Simulation summary

We ran transition-state theory on r2SCAN+rVV10 on the reaction O-H* + AlMe2(OiPr) → O-AlMe(OiPr)* + CH4 (AlMe2(OiPr) = isopropoxodimethylaluminium) at a full inhibitor layer of acetic acid (bound by AcOH + OH* → C2H3O2* + H2O; 5.4 per nm²), less one molecule per cell, on a-Al₂O₃ with an OH site density of 7.2 sites/nm² (in-plane cell area 1.11 nm², pressure of the gas 10 Pa) (remark: not checked against measurements; one patch of a glass that a learned potential made; the reference layer relaxed to a lower form; the slab has a lower form; with estimated vibrations) and found that its Arrhenius activation energy of the reaction from the adsorbed state (250 °C) is 1.58 eV, its log10 of the prefactor of the reaction from the adsorbed state in s⁻¹ (250 °C) is 13.6, its log10 of the rate constant of the reaction from the adsorbed state in s⁻¹ (250 °C) is -1.7, its log10 of the reverse rate constant in s⁻¹ (250 °C) is 7.2 and its log10 of the reaction probability per collision (250 °C) is -7.3.

We ran transition-state theory on optB88-vdW//r2SCAN+rVV10 on the reaction N-H* + MoO2(acac)2 → N-MoO2(acac)* + Hacac (MoO2(acac)2 = bis(acetylacetonato)dioxomolybdenum) at a full inhibitor layer of acetic acid (bound by AcOH + NH2* → C2H3O2* + NH3; 4.3 per nm²) on amorphous Si3N4 with 4.3 NH2 and 4.3 NH per nm² (1.16 nm² cell, gas at 10 Pa) (remark: not checked against measurements; an unconfirmed saddle; its edge-sharing tetrahedra may be unusually reactive; one patch of a glass that a learned potential made; the slab has a lower form; with estimated vibrations) and found that its Arrhenius activation energy of the reaction from the adsorbed state (250 °C) is 1.88 eV, its log10 of the rate constant of the reaction from the adsorbed state in s⁻¹ (250 °C) is -7.7, its log10 of the reverse rate constant in s⁻¹ (250 °C) is 2.8 and its log10 of the reaction probability per collision (250 °C) is -15.2.

When the reaction Ru(tmm)(CO)3 → Ru(tmm)(CO)2* + CO (Ru(tmm)(CO)3 = tricarbonyl(trimethylenemethane)ruthenium) at a full inhibitor layer of HCOOH (bound by HCOOH + OH* → CHO2* + H2O; 1.4 per nm²) on methylated amorphous SiO2 (a model of SiOCH), with 2.8 Si-CH3 and 1.4 OH per nm² (1.45 nm² cell, gas at 10 Pa) is calculated with transition-state theory on ωB97M-V//r2SCAN+rVV10 (remark: not checked against measurements; an unconfirmed saddle; one patch of a glass that a learned potential made; the slab may have a lower form; with estimated vibrations), the Arrhenius activation energy of the reaction from the adsorbed state (250 °C) is 1.60 eV, the log10 of the rate constant of the reaction from the adsorbed state in s⁻¹ (250 °C) is -2.4, the log10 of the reverse rate constant in s⁻¹ (250 °C) is 8.0 and the log10 of the reaction probability per collision (250 °C) is -15.6.

We ran transition-state theory on ωB97M-V//r2SCAN+rVV10 on the reaction O-H* + SiMe2(NMe2)2 → O-SiMe2(NMe2)* + HNMe2 (SiMe2(NMe2)2 = bis(dimethylamino)dimethylsilane) on hydroxylated monoclinic ZrO₂(-111) with 4.5 bridging OH nm⁻² (in-plane cell area 1.33 nm², pressure of the gas 10 Pa) (remark: r2SCAN+rVV10 missed its lab check on sticking probabilities; includes a rearrangement of the surface) and found that its Arrhenius activation energy of the reaction from the adsorbed state (250 °C) is 1.15 eV and its log10 of the rate constant of the reaction from the adsorbed state in s⁻¹ (250 °C) is 2.5.

We ran transition-state theory on rev-vdW-DF2//r2SCAN+rVV10 on the reaction Ru(EtCp)(NC4H4) → Ru(EtCp)* + NC4H4* (Ru(EtCp)(NC4H4) = (ethylcyclopentadienyl)(pyrrolyl)ruthenium) at a full inhibitor layer of bis(dimethylamino)dimethylsilane (bound by SiMe2(NMe2)2 → SiC6H17N2* + ½ H2; 1.9 per nm²), less one molecule per cell, on Ru (0001), bare (in-plane cell area 1.57 nm², pressure of the gas 10 Pa) (remark: not checked against measurements; an unconfirmed saddle; with estimated vibrations) and found that its Arrhenius activation energy of the reaction from the adsorbed state (250 °C) is 1.34 eV, its log10 of the rate constant of the reaction from the adsorbed state in s⁻¹ (250 °C) is 0.2, its log10 of the reverse rate constant in s⁻¹ (250 °C) is -8.9 and its log10 of the reaction probability per collision (250 °C) is -5.1.

When the reaction HfCp2Cl2 → Hf(C5H5)Cl2* + C5H5* (HfCp2Cl2 = dichlorobis(cyclopentadienyl)hafnium) on pristine (100) surface of TiN (in-plane cell area 1.16 nm², pressure of the gas 10 Pa) is calculated with transition-state theory on optB88-vdW//r2SCAN+rVV10 (remark: r2SCAN+rVV10 missed its lab check on sticking probabilities; the path was followed in a higher electronic state), the Arrhenius activation energy of the reaction from the adsorbed state (250 °C) is 1.04 eV, the log10 of the rate constant of the reaction from the adsorbed state in s⁻¹ (250 °C) is 2.6, the log10 of the reverse rate constant in s⁻¹ (250 °C) is -6.5 and the log10 of the reaction probability per collision (250 °C) is -3.5.

When the reaction [C4H10O3P]H* + HfCp(NMe2)3 → [C4H10O3P]Hf(C5H5)(NMe2)2* + HNMe2 (HfCp(NMe2)3 = (cyclopentadienyl)tris(dimethylamido)hafnium) at a full inhibitor layer of butylphosphonic acid (bound by BuPO3H2 + OH* → PC4H10O3* + H2O; 3.3 per nm²) on a-HfO₂ with an OH site density of 6.7 sites/nm² (in-plane cell area 1.19 nm², pressure of the gas 10 Pa) is calculated with transition-state theory on r2SCAN+rVV10 (remark: not checked against measurements; from a constrained structure, not a true saddle; one patch of a glass that a learned potential made; the top may be a constrained point on the way into the layer; with estimated vibrations), the Arrhenius activation energy of the reaction from the adsorbed state (250 °C) is 0.10 eV, the log10 of the prefactor of the reaction from the adsorbed state in s⁻¹ (250 °C) is 8.1, the log10 of the rate constant of the reaction from the adsorbed state in s⁻¹ (250 °C) is 7.1, the log10 of the reverse rate constant in s⁻¹ (250 °C) is 11.6 and the log10 of the reaction probability per collision (250 °C) is -4.9.

When the reaction [C2H5O]* + Hf(NMe2)4 → NMe2* + [C2H5O]Hf(NMe2)3 (Hf(NMe2)4 = tetrakis(dimethylamido)hafnium) at a full inhibitor layer of ethanol (bound by EtOH + OH* → C2H5O* + H2O; 4.7 per nm²) on amorphous Ta2O5 with 4.7 OH per nm² (1.27 nm² cell, gas at 10 Pa) is calculated with transition-state theory on rev-vdW-DF2//r2SCAN+rVV10 (remark: not checked against measurements; from a constrained structure, not a true saddle; one patch of a glass that a learned potential made; the products lie above the transition state; the slab has a lower form; with estimated vibrations), the Arrhenius activation energy of the reaction from the adsorbed state (250 °C) is 0.89 eV, the log10 of the rate constant of the reaction from the adsorbed state in s⁻¹ (250 °C) is 4.5 and the log10 of the reaction probability per collision (250 °C) is -12.4.

We ran transition-state theory on r2SCAN+rVV10 on the reaction [C4H11O3Si]H* + HfCl4 → [C4H11O3Si]HfCl3* + HCl at a full inhibitor layer of butyltrihydroxysilane (bound by Si(nBu)(OH)3 → SiC4H11O3* + ½ H2; 5.4 per nm²) on W (110), bare (in-plane cell area 1.48 nm², pressure of the gas 10 Pa) (remark: not checked against measurements; from a constrained structure, not a true saddle; with estimated vibrations) and found that its Arrhenius activation energy of the reaction from the adsorbed state (250 °C) is 1.85 eV, its log10 of the prefactor of the reaction from the adsorbed state in s⁻¹ (250 °C) is 11.3, its log10 of the rate constant of the reaction from the adsorbed state in s⁻¹ (250 °C) is -6.6 and its log10 of the reaction probability per collision (250 °C) is -20.5.

When the reaction O-H* + HfCpCl3 → O-Hf(C5H5)Cl2* + HCl (HfCpCl3 = trichloro(cyclopentadienyl)hafnium) on amorphous MoO3 with 4.1 OH per nm² (a model of molybdenum's native oxide) (1.46 nm² cell, gas at 10 Pa) is calculated with transition-state theory on optB88-vdW//r2SCAN+rVV10 (remark: r2SCAN+rVV10 missed its lab check on sticking probabilities; one patch of a glass that a learned potential made), the Arrhenius activation energy of the reaction from the adsorbed state (250 °C) is 0.51 eV, the log10 of the rate constant of the reaction from the adsorbed state in s⁻¹ (250 °C) is 7.5, the log10 of the reverse rate constant in s⁻¹ (250 °C) is 12.0 and the log10 of the reaction probability per collision (250 °C) is -1.6.

We ran transition-state theory on optB88-vdW//r2SCAN+rVV10 on the reaction CoCp(CO)2 → C7H4CoO2* + H* (by C-H scission; CoCp(CO)2 = dicarbonyl(cyclopentadienyl)cobalt) on Cu₂O(100) model of the Cu native oxide, with 5.6 bridging OH sites per nm² (in-plane cell area 1.43 nm², pressure of the gas 10 Pa) (remark: r2SCAN+rVV10 missed its lab check on sticking probabilities; with estimated vibrations) and found that its Arrhenius activation energy of the reaction from the adsorbed state (250 °C) is 1.25 eV, its log10 of the rate constant of the reaction from the adsorbed state in s⁻¹ (250 °C) is 0.4, its log10 of the reverse rate constant in s⁻¹ (250 °C) is -0.1 and its log10 of the forward rate per site in s⁻¹, ignoring the reverse reaction (250 °C) is -5.6.

When the reaction HfCp(NMe2)3 → C11H22HfN3* + H* (by C-H scission; HfCp(NMe2)3 = (cyclopentadienyl)tris(dimethylamido)hafnium) at a full inhibitor layer of acetylacetone (enol) (bound by Hacac → C5H7O2* + ½ H2; 2.7 per nm²) on Cu (111), bare (in-plane cell area 1.48 nm², pressure of the gas 10 Pa) is calculated with transition-state theory on r2SCAN+rVV10 (remark: not checked against measurements; the inhibitors move aside, over an unknown barrier; with estimated vibrations), the Arrhenius activation energy of the reaction from the adsorbed state (250 °C) is 1.26 eV, the log10 of the prefactor of the reaction from the adsorbed state in s⁻¹ (250 °C) is 12.7, the log10 of the rate constant of the reaction from the adsorbed state in s⁻¹ (250 °C) is 0.6 and the log10 of the reaction probability per collision (250 °C) is -12.7.

We ran transition-state theory on HSE06-D3(BJ)//r2SCAN+rVV10 on the reaction O-H* + Hf(NMe2)4 → O-Hf(NMe2)3* + HNMe2 (Hf(NMe2)4 = tetrakis(dimethylamido)hafnium) at a full inhibitor layer of trimethoxy(propyl)silane (bound by Si(nPr)(OMe)3 + H* → SiC5H13O2* + CH4O; 2.0 per nm²) on amorphous WO3 with 4.1 OH per nm² (a model of tungsten's native oxide) (1.46 nm² cell, gas at 10 Pa) (remark: not checked against measurements; from a constrained structure, not a true saddle; its electronic state is in doubt; one patch of a glass that a learned potential made; with estimated vibrations) and found that its Arrhenius activation energy of the reaction from the adsorbed state (250 °C) is 0.81 eV, its log10 of the rate constant of the reaction from the adsorbed state in s⁻¹ (250 °C) is 5.7 and its log10 of the reaction probability per collision (250 °C) is -14.0.

We ran transition-state theory on rev-vdW-DF2//r2SCAN+rVV10 on the reaction O-H* + HfCl4 → O-HfCl3* + HCl at a full inhibitor layer of acetic acid (bound by AcOH + OH* → C2H3O2* + H2O; 5.7 per nm²), less one molecule per cell, on wurtzite CoO(0001) with 5.7 bridging OH per nm² (a model of native cobalt oxide) (in-plane cell area 1.40 nm², pressure of the gas 10 Pa) (remark: not checked against measurements; from a constrained structure, not a true saddle; the products lie above the transition state; this method nearly closes the oxide's gap; with estimated vibrations) and found that its Arrhenius activation energy of the reaction from the adsorbed state (250 °C) is 0.84 eV, its log10 of the rate constant of the reaction from the adsorbed state in s⁻¹ (250 °C) is 5.0 and its log10 of the reaction probability per collision (250 °C) is 0.0.

When the reaction Hf(OtBu)4 → Hf(OtBu)3* + OtBu* (Hf(OtBu)4 = tetrakis(tert-butoxo)hafnium) on bare Mo(110) (1.54 nm² cell, gas at 10 Pa) is calculated with transition-state theory on rev-vdW-DF2//r2SCAN+rVV10 (remark: this method missed its lab check on sticking probabilities), the Arrhenius activation energy of the reaction from the adsorbed state (250 °C) is 0.40 eV, the log10 of the rate constant of the reaction from the adsorbed state in s⁻¹ (250 °C) is 9.7, the log10 of the reverse rate constant in s⁻¹ (250 °C) is 2.8 and the log10 of the reaction probability per collision (250 °C) is 0.0.

When the reaction [C2H4O]H* + MoCl5 → [C2H4O]MoCl4* + HCl at a full inhibitor layer of ethanol (bound by EtOH → C2H5O* + ½ H2; 4.2 per nm²) on bare Pt(111) (1.67 nm² cell, gas at 10 Pa) is calculated with transition-state theory on optB88-vdW//r2SCAN+rVV10 (remark: not checked against measurements; the reference layer relaxed to a lower form; with estimated vibrations), the Arrhenius activation energy of the reaction from the adsorbed state (400 °C) is 0.97 eV, the log10 of the rate constant of the reaction from the adsorbed state in s⁻¹ (400 °C) is 5.9 and the log10 of the reaction probability per collision (400 °C) is -5.9.